1. ZrV₄Ru₅ (space group P4/mmm, no. 123): DFT-PBEsol E_f -0.29 eV atom⁻¹
2. Mg₂Rh₂Zn (space group P4/mbm, no. 127): r2SCAN+D3(BJ)-ATM E_f -0.43 eV atom⁻¹
3. Au₆CuAgSn₆ (space group R3, no. 146): vdW-DF3-opt1 (remark: doubtful: it includes the strain energy of another functional's geometry) E_f -0.07 eV atom⁻¹
4. Mg₂Pb₃Se₃S₂ (space group Imm2, no. 44): DFT (LDA) (remark: doubtful: it includes the strain energy of another functional's geometry) E_f -0.81 eV atom⁻¹
5. Ni3AgAl4 (space group P4/mmm): r2SCAN+rVV10 E_f -0.51 eV atom⁻¹
6. Sn4Hg2S3Te3 (space group Pm): SCAN+rVV10 (remark: doubtful: it includes the strain energy of another functional's geometry) E_f -0.25 eV atom⁻¹
7. Ta₅Pt (space group C2/m, no. 12): hybrid DFT (HSE06) (remark: doubtful: it includes the strain energy of another functional's geometry) E_f -0.34 eV atom⁻¹
8. Y3PdIn5 (space group P-62m): hybrid DFT (HSE06) (remark: doubtful: it includes the strain energy of another functional's geometry) E_f -0.75 eV atom⁻¹
9. NiAu (space group P4/nmm, no. 129): hybrid DFT (HSE06) (remark: doubtful: it includes the strain energy of another functional's geometry) E_f -0.01 eV atom⁻¹
10. InGa₃Al₄N₂P₆ (space group Cm, no. 8): MACE-MPA-0 (machine-learned potential) E_f -0.34 eV atom⁻¹
11. Zr₄H₃F (space group I-42m, no. 121): DFT (r2SCAN) E_f -0.91 eV atom⁻¹
12. K₂UBr₆ (space group Fm-3m, no. 225): DFT-PBEsol E_f -1.60 eV atom⁻¹
13. Hf₃Zr₂V₃N₈ (space group R3m, no. 160): DFT (LDA) (remark: doubtful: it includes the strain energy of another functional's geometry) E_f -2.07 eV atom⁻¹
14. HfTi₇C₄N₄ (space group R3m, no. 160): mBEEF (remark: doubtful: it includes the strain energy of another functional's geometry) E_f -1.41 eV atom⁻¹
15. spinel FeRh₂S₄: DFT (LDA) E_f -0.65 eV atom⁻¹
16. HgMgSe₂ (space group I-42d, no. 122): PET-OMat-S (machine-learned potential) E_f -0.71 eV atom⁻¹